Calculated properties

V_O near the a-Al2O3/a-InGa3Zn2O8 interface, layer: amorphous InGa3Zn2O8, distance from interface 1: 4.0 Å, bonded atoms: 2 Ga + 1 In by r2SCAN (remark: one site in one model; a nearby site is lower; a lower state of another sort isn't counted; not converged with the cell's size; a lower structure may be missing; the same calculation in HSE06 missed its lab check) => effective correlation energy U (negative for negative-U behavior), charge state +1 -0.47 eV
Si vacancy (V_Si) near the interface of a coherent Si0.5Ge0.5 film on Si(001), depth 3.4 Å in Si (interface 1), site coordinated by 4 Si by r2SCAN (remark: one site in one model; the same calculation in HSE06 missed its lab check) => effective correlation energy U (negative for negative-U behavior), charge state +1 0.12 eV
molecule of O2 occupying an interstice in an amorphous oxide of In and Ga in the atomic ratio 1:1, void-adjacent site where it sits as triplet O2 in charge state 0, neither O bonded to a metal by HSE06 (relaxed in HSE06) (remark: a learned potential made the glass; not checked against measurements, and a related check on crystals missed; one site in one model) => effective correlation energy U 0.10 eV
peroxide O-O bond arising from self-trapping of holes (net charge +2) in amorphous In-Ga-Zn-O with [In]:[Ga]:[Zn] = 2:3:1, in a few-Å radius around an O site at the VB edge, original nearest neighbors Zn 1.90 Å, Zn 1.92 Å, In 2.07 Å by HSE06 (remark: a learned potential made the glass; not checked against measurements, and a related check on crystals missed; a single hole may be bound too weakly; one site in one model) => effective correlation energy U -0.63 eV